Calculated properties

With PET-OMat-S (machine-learned potential), we obtain for BiSbMnFeO6 (space group R3) (remark: doubtful: the cell and its end members may not have kept one structure) an energy of mixing ΔE<sub>mix</sub> (reference states: Bi<sub>2</sub>MnFeO<sub>6</sub> and Sb<sub>2</sub>MnFeO<sub>6</sub>, both in space group R3) of 3.244 meV atom⁻¹.